Calculations on Zn at the coherent interface of Cu(111) with two sheets of h-BN (most stable interstitial site that displaces no host atom, one solute atom per 0.66 nm², matched at 1:1 surface cells, rotated by 0°, BN strained by 0.7% and 0.7%) with r2SCAN+rVV10 (remark: not checked against measurements; an idealized interface, with no sites tried inside the BN) yield an E_seg vs. substitutional solute in bulk Cu (E_seg < 0: segregation favored) of 1.47 eV.
With RPBE, we obtain for Ru at the fcc Cu Σ7(111) twist grain boundary (one solute atom per 1.16 nm²) (remark: the same calculation in r2SCAN missed its lab check) a min E_seg vs. substitutional solute in bulk Cu (E_seg < 0: segregation favored) of 0.04 eV.
With DFT (r2SCAN), we obtain for Re at the coincidence interface of Cu(111) with Si-terminated 3C-SiC(111) (one solute atom per 0.72 nm², matched at 13:9 surface cells, rotated by 13.9°, SiC strained by -1.4% and -1.4%) (remark: not checked against measurements; an idealized interface, with no sites tried inside the SiC) a min E_seg vs. substitutional solute in bulk Cu (E_seg < 0: segregation favored) of -1.15 eV.